With r²SCAN+rVV10, we obtain for one Ne atom in AlN in non-crystalline form (at one cell's bottleneck, in a ring of 4 Al and 4 N atoms, centred 1.66 Å from the nearest atom of the undisturbed glass, closest contact Ne to Al 2.02 Å, at the transition state) (remark: a learned potential made the glass; bonds of the glass change) a rigid-host harmonic ω_max of the guest of 460 cm-1 and a harmonic wavenumber ν̃ of the 2nd highest guest mode in a rigid glass matrix of 370 cm-1.
Calculations on polar orthorhombic (Pca21) Hf0.5Zr0.5O2 with Fe on 18.8% of the cation sites and compensating vacancies on 4.69% of the O sites (stress-free, one quasi-random Hf13Zr13Fe6O61 cell, uniform polarization reversal through the tetragonal structure) with DFT-LDA (remark: not checked against measurements; an electronic state is unsure; the tetragonal structure is no minimum here, so the path may pass by others) yield a ΔE_sw (switching barrier) of 31.9 meV per formula unit and a ΔE between final and initial polarization states, E_final − E_initial, with dopants kept on their original sites of 16.4 meV per formula unit.
Calculations on a free-standing (001) film of 6 cation layers cut from monoclinic (P21/c) ZrO2 (with 2 H2O taken up on each face per 27 Å² cell) with PBEsol on r²SCAN+rVV10 geometries (remark: the same calculation in r2SCAN+rVV10 missed its lab check) yield a surface energy γ (mean of both faces, relative to the crystal and free H2O at 0 K) of -0.14 J m-2 and a total-energy change on adsorption per H2O added to the pristine slab (negative if stabilizing) of -1.411 eV.
With r²SCAN, we obtain for an extra K atom in hydrogenated amorphous silicon, with 10% H (charge +1, mean over cells) (remark: not checked against measurements; a learned potential made the glass; charge or spin leaves the guest in some cells; a saddle is unconfirmed; a lower path may be missing) an energy barrier to migrate 10 Å from the most stable site of 3.55 eV.